First-principles data

With r2SCAN, we obtain for Cu6 In1 (R-3m) a formation energy from the elements of 0.0 eV atom⁻¹.
With r²SCAN+rVV10, we obtain for Fr2 H1 Sb1 (Cmcm) a formation energy from the elements of -0.4 eV atom⁻¹.